Calculations on Pd2In in Pnma, orthorhombic with r²SCAN yield a unscreened plasma energy of free electrons of 5.26 eV, a least unscreened plasma energy over polarisations of 3.68 eV, a plasmonic quality −ε1/ε2 at 633 nm of 0.66, a sunlight absorbed by an opaque piece of 34 %, a daylight through a 10 nm film of 33 % and a width of hyperbolic range of 0.00 eV.

Calculations on La2Pt2Ge in Immm, orthorhombic with r²SCAN yield a shear modulus of 30.8 GPa, a Young's modulus of 84.3 GPa, a Poisson ratio of 0.37, a density of 10.8 g/cm³, a hydrostatic bulk modulus of 105 GPa and a universal anisotropy index of 0.43.